r²SCAN+rVV10 gives a surface O atom (bonded to Hf, and to Hf of the adsorbate; level with the adsorbate-free surface's top heavy atom) beside the adsorbed product of the step O-H* + O-HfI3* → (O)2HfI2* + HI (earlier: HfI4 binds at O-H and loses I as HI) on hydroxylated m-HfO<sub>2</sub>(-111) with terminal and bridging OH coverages of 2.3 and 2.3 nm⁻² (adsorbed at a surface density of 0.76 × 10¹⁴ per cm²) (remark: the product may have lower forms) an O–Hf bond length of 2.02 Å and an O–Hf bond length to the adsorbate of 1.88 Å.